DFT results

crystal	symmetry	method	remark	largest atomic moment [μB]	magnetisation [T]	size of the spin polarisation at Fermi level [%]	lead of parallel spins over the best other order [meV per magnetic atom]
Pd8Si	C2/m	r²SCAN	the magnetic order is undecided	0.24	0.06	38	0.0
Co2GaB	P-3m1	r²SCAN	-	0.66	0.00	0.00	-18